DFT results

We ran PBE on Al2PAs [R3m] and found that its volume is 22 Å³ per atom.